First-principles data

α-cristobalite SiO2(101) with 4.9 single silanols per nm², band of the Si-O stretch of OH bonded to In and Si (one mode per cell) at the reacting site after the step O-SiMe3* + InMe3 → O-InMe2* + SiMe4 (earlier: SiMe3(NMe2) binds at O-H and loses NMe2 as HNMe2), 1.6 nm² cell / rev-vdW-DF2 (remark: such values missed their lab check in r2SCAN+rVV10; the product may have lower forms) / harmonic frequency 831 cm^-1